First-principles data

Sc2B2Se (space group R-3m) was studied in r2SCAN, where its ΔE_f equals -1.14 eV/atom. Ta3Ge2 (space group P4/mbm) was studied in r2SCAN, where its ΔE_f equals -0.33 eV/atom. Within r2SCAN+rVV10, K10Ge(PO4)4 (space group #1) is found to have a ΔE_f of -2.38 eV/atom. SiC (space group #61) was studied in r2SCAN, where its ΔE_f equals -0.21 eV/atom. Measurements on SiC (cubic, beta, F-43m) find a formation enthalpy of -65.3 kJ/mol (298.15 K). Within HSE06+D3, CdInGaSnP4 (space group I-4) is found to have a ΔE_f of -0.26 eV/atom. Within r2SCAN, cadmium zinc manganese sulfide (CdZn3Mn4S8) (space group #1) is found to have a ΔE_f of -1.02 eV/atom. Hg2Mo2O7 (space group P-1) was studied in r2SCAN, where its ΔE_f equals -1.64 eV/atom. sodium gallium arsenide (NaGaAs4) (space group #62) was studied in r2SCAN+rVV10, where its ΔE_f equals -0.33 eV/atom.